DFT results

CsMg4N2As (P4/mmm) was studied in HSE06, where its calculated E_g (direct) equals 1.154 eV and its median optical excitation energy equals 5.284 eV. Ga2BPAs2 (Imm2) (+3% biaxial strain in the (001) plane) was studied in SOGGA11-X, where its calculated E_g (direct) equals 3.104 eV. wolframite indium orthotantalate (P2/c) was studied in HSE06, where its calculated E_g (direct) equals 5.449 eV and its median optical excitation energy equals 9.706 eV. Na₂Ge₂Se₅ (P2₁/c) was studied in r²SCAN+rVV10, where its calculated E_g (direct) equals 2.194 eV.